First-principles data

DFT (LDA) predicts that Ba2WAgO6 in C2/m has an electronic density of states near the Fermi level (within about 0.2 eV) of 0.248 states/eV per atom.

DFT-PBEsol gives LiIr2AuO6 in R3 an electronic density of states near the Fermi level (within about 0.2 eV) of 0.621 states/eV per atom.

DFT (LDA) predicts that Hf4ScGaN2 in P-6m2 (+2% uniaxial deformation along [1-100]) has an electronic density of states near the Fermi level (within about 0.2 eV) of 0.567 states/eV per atom.

WC predicts that MnPdN2 in I-42d (-2.4% uniaxial deformation along [100]) has an electronic density of states near the Fermi level (within about 0.2 eV) of 0.751 states/eV per atom.

DFT-PBEsol predicts that BaScGa2O6 in R-3 has an electronic density of states near the Fermi level (within about 0.2 eV) of 1.261 states/eV per atom.

rev-vdW-DF2 gives Hf2In2C in R-3m (+3% isotropic strain within the (0001) plane) an electronic density of states near the Fermi level (within about 0.2 eV) of 0.374 states/eV per atom, an E_strain of 25.31 meV per atom and an average in-plane stress (σ_xx + σ_yy)/2 (tensile > 0) of 6.572 GPa.

PBEsol+SOC gives Ca2MgPt4Al3 in P-4m2 an electronic density of states near the Fermi level (within about 0.2 eV) of 0.443 states/eV per atom.

DFT-PBEsol gives TiPt3 in Pmmn an electronic density of states near the Fermi level (within about 0.2 eV) of 0.429 states/eV per atom.

DFT-r2SCAN gives Zn2GaMg in Pmma (+2% axial strain along [001] at fixed cross-section) an electronic density of states near the Fermi level (within about 0.2 eV) of 0.302 states/eV per atom, an E_strain of 2.366 meV per atom and a tension-positive uniaxial stress of 2.388 GPa.

BEEF-vdW predicts that Fe5In in Cmmm has an electronic density of states near the Fermi level (within about 0.2 eV) of 0.783 states/eV per atom, a spin polarization P close to the Fermi level of -42.95 % and a maximum local spin moment of 2.483 μB.

HSE03 predicts that Ru3Co in Imm2 has an electronic density of states near the Fermi level (within about 0.2 eV) of 0.721 states/eV per atom, a spin polarization P close to the Fermi level of -6.43 % and a maximum local spin moment of 2.095 μB.

optB88-vdW predicts that NbMoAl6 in P4/mmm (-1.5% uniaxial strain along [001]) has an electronic density of states near the Fermi level (within about 0.2 eV) of 0.519 states/eV per atom, an E_strain of 2.457 meV per atom and a tension-positive uniaxial stress of -3.369 GPa.

MS1 gives Ba2PtCu in R3m an electronic density of states near the Fermi level (within about 0.2 eV) of 0.842 states/eV per atom and a mean carrier speed at the Fermi energy of 3.338 10⁵ m/s.

DFT-r2SCAN predicts that U2CoPtPb in Pmc2_1 (remark: doubtful) has an electronic density of states near the Fermi level (within about 0.2 eV) of 1.286 states/eV per atom, a spin polarization P close to the Fermi level of 60.19 % and a maximum local spin moment of 2.271 μB.

GAM gives LiCuAg3Zn4 in Imm2 (+0.5% isotropic strain within the (010) plane) an electronic density of states near the Fermi level (within about 0.2 eV) of 0.278 states/eV per atom, an E_strain of 0.240 meV per atom and an average in-plane stress (σ_xx + σ_yy)/2 (tensile > 0) of 0.773 GPa.

DFT-r2SCAN gives Sc4AsS4 in C2/m an electronic density of states near the Fermi level (within about 0.2 eV) of 0.260 states/eV per atom.